At the transition-state theory on optB88-vdW//r²SCAN+rVV10 level, (benzene)(1,3-cyclohexadiene)ruthenium adsorbed on a full inhibitor layer of butanethiol (bound by BuSH → C4H9S* + ½ H2; 5.7 per nm²), less one molecule per cell, on bare Ru(0001) surface (slab cell with a surface area of 1.57 nm²) (remark: not checked against measurements; with estimated vibrations) shows an Arrhenius E$_a$ for molecular desorption at 250 °C of 0.73 eV, a log10 of the rate constant for non-dissociative desorption in s⁻¹ at 150 °C of 9.2, a log10 of the rate constant for non-dissociative desorption in s⁻¹ at 250 °C of 10.9 and a log10 of the rate constant for non-dissociative desorption in s⁻¹ at 350 °C of 12.0. At the r²SCAN+rVV10 on rescaled rev-vdW-DF2 geometries level, Al in place of one Si atom 2.7 Å below the Si-terminated hexagonal MoSi2(10-11) surface (remark: the same calculation in rev-vdW-DF2 missed its lab check on pure metals) shows a substitution energy of Al for Si relative to bulk Al and bulk Si of 0.03 eV and a solute segregation energy (zero at the corresponding site 4.5 Å deep, negative where this site is more stable) of -0.02 eV.